DFT results

With r2SCAN+rVV10, we obtain for Ba2Se (P-3m1) an absorption of a small sphere in water (400 to 700 nm) of 10 μm²/μm³ and an absorption of a small sphere in water (700 to 1350 nm) of 15 μm²/μm³.
Calculations on AuPt6W (P4/mmm) with DFT-r2SCAN yield an absorption of a small sphere in water (400 to 700 nm) of 8.8 μm²/μm³ and an absorption of a small sphere in water (700 to 1350 nm) of 2.2 μm²/μm³.
With DFT-r2SCAN, we obtain for Pt4La2B (P21/m) an absorption of a small sphere in water (400 to 700 nm) of 15 μm²/μm³ and an absorption of a small sphere in water (700 to 1350 nm) of 4.9 μm²/μm³.
With DFT-r2SCAN, we obtain for Al6ScY5 (Immm) an absorption of a small sphere in water (400 to 700 nm) of 12 μm²/μm³ and an absorption of a small sphere in water (700 to 1350 nm) of 3.0 μm²/μm³.
Calculations on SrNi5Sn3 (Cmcm) with DFT-r2SCAN yield an absorption of a small sphere in water (400 to 700 nm) of 25 μm²/μm³ and an absorption of a small sphere in water (700 to 1350 nm) of 6.0 μm²/μm³.
With DFT-r2SCAN, we obtain for GaPtTi6 (Pm-3) an absorption of a small sphere in water (400 to 700 nm) of 17 μm²/μm³ and an absorption of a small sphere in water (700 to 1350 nm) of 3.2 μm²/μm³.
Calculations on ZnIr2Y5 (I4/mcm) with DFT-r2SCAN yield an absorption of a small sphere in water (400 to 700 nm) of 20 μm²/μm³ and an absorption of a small sphere in water (700 to 1350 nm) of 4.9 μm²/μm³.
Calculations on PtRhSr (Imma) with DFT-r2SCAN yield an absorption of a small sphere in water (400 to 700 nm) of 22 μm²/μm³ and an absorption of a small sphere in water (700 to 1350 nm) of 3.8 μm²/μm³.
With DFT-r2SCAN, we obtain for Ga4RuNi3Y2 (P-4m2) an absorption of a small sphere in water (400 to 700 nm) of 22 μm²/μm³ and an absorption of a small sphere in water (700 to 1350 nm) of 5.1 μm²/μm³.
With DFT-r2SCAN, we obtain for Ba2AuZnSn2 (P-6m2) an absorption of a small sphere in water (400 to 700 nm) of 20 μm²/μm³ and an absorption of a small sphere in water (700 to 1350 nm) of 5.9 μm²/μm³.
With DFT-r2SCAN, we obtain for GaZn3Mg (P21/m) an absorption of a small sphere in water (400 to 700 nm) of 6.4 μm²/μm³ and an absorption of a small sphere in water (700 to 1350 nm) of 2.3 μm²/μm³.
With DFT-r2SCAN, we obtain for NiTa2Si2 (C2/m) an absorption of a small sphere in water (400 to 700 nm) of 12 μm²/μm³ and an absorption of a small sphere in water (700 to 1350 nm) of 4.6 μm²/μm³.
Calculations on Pt6La5Ca (Immm) with DFT-r2SCAN yield an absorption of a small sphere in water (400 to 700 nm) of 16 μm²/μm³ and an absorption of a small sphere in water (700 to 1350 nm) of 10 μm²/μm³.
With DFT-r2SCAN, we obtain for ZnIrBa2 (Amm2) an absorption of a small sphere in water (400 to 700 nm) of 18 μm²/μm³ and an absorption of a small sphere in water (700 to 1350 nm) of 6.0 μm²/μm³.
Calculations on Mg2RhIn (I-4m2) with DFT-r2SCAN yield an absorption of a small sphere in water (400 to 700 nm) of 13 μm²/μm³ and an absorption of a small sphere in water (700 to 1350 nm) of 6.6 μm²/μm³.
With DFT-r2SCAN, we obtain for Ni3Fe (P-6m2) an absorption of a small sphere in water (400 to 700 nm) of 14 μm²/μm³ and an absorption of a small sphere in water (700 to 1350 nm) of 3.5 μm²/μm³.
Calculations on Y4AuGaO (Cmcm) with DFT-r2SCAN yield an absorption of a small sphere in water (400 to 700 nm) of 20 μm²/μm³ and an absorption of a small sphere in water (700 to 1350 nm) of 4.4 μm²/μm³.
With DFT-r2SCAN, we obtain for Pd6RhMg5 (Immm) an absorption of a small sphere in water (400 to 700 nm) of 19 μm²/μm³ and an absorption of a small sphere in water (700 to 1350 nm) of 4.0 μm²/μm³.
With DFT-r2SCAN, we obtain for Au3Pt2Pd2 (C2/m) an absorption of a small sphere in water (400 to 700 nm) of 17 μm²/μm³ and an absorption of a small sphere in water (700 to 1350 nm) of 3.1 μm²/μm³.
Calculations on PdIrLa (Imma) with DFT-r2SCAN yield an absorption of a small sphere in water (400 to 700 nm) of 13 μm²/μm³ and an absorption of a small sphere in water (700 to 1350 nm) of 3.5 μm²/μm³.
With DFT-r2SCAN, we obtain for Sc2Ni2Sn (Immm) an absorption of a small sphere in water (400 to 700 nm) of 16 μm²/μm³ and an absorption of a small sphere in water (700 to 1350 nm) of 6.2 μm²/μm³.
With DFT-r2SCAN, we obtain for Pd2LaCa2 (P21/m) an absorption of a small sphere in water (400 to 700 nm) of 27 μm²/μm³ and an absorption of a small sphere in water (700 to 1350 nm) of 7.2 μm²/μm³.
With DFT-r2SCAN, we obtain for Pd12ZrLa3 (P4/mmm) an absorption of a small sphere in water (400 to 700 nm) of 8.9 μm²/μm³ and an absorption of a small sphere in water (700 to 1350 nm) of 4.0 μm²/μm³.
With DFT-r2SCAN, we obtain for PdRhMgSb (F-43m) an absorption of a small sphere in water (400 to 700 nm) of 16 μm²/μm³ and an absorption of a small sphere in water (700 to 1350 nm) of 12 μm²/μm³.